* oxygen vacancy with incorporated hydrogen near the interface between amorphous Al2O3 and the amorphous SiO2 beneath it, 2.1 Å deep in a-Al2O3, measured from interface 1: hybrid DFT (HSE06) (remark: one site in one model; the passivant doesn't stay bonded at the defect; an unsure charge correction; its depth differs with its charge; this method missed its lab check) trap energy ET − EV for the +3/+1 transition, with respect to the a-Al2O3 valence band 2.29 eV
* As vacancy near the interface of Al2O3 on As-terminated In0.5Ga0.5As(001), IF 1, upper As-terminated (001) In0.5Ga0.5As face against Al2O3, depth 6.8 Å in In0.5Ga0.5As, NN: 2 Ga, 2 In: hybrid DFT (HSE06) (remark: one site in one model; one charge is only metastable; this method missed its lab check) trap energy ET − EV for the +2/+1 transition, with respect to the a-Al2O3 valence band 3.51 eV, Ec − E(+2/+1), amorphous Al2O3 1.92 eV, (+1/0) charge transition level above the VBM of In0.5Ga0.5As 0.77 eV, trap depth below the In0.5Ga0.5As conduction band edge, +1/0 transition -0.25 eV, trap energy ET − EV for the +1/0 transition, with respect to the a-Al2O3 valence band 4.83 eV, Ec − E(+1/0), amorphous Al2O3 0.61 eV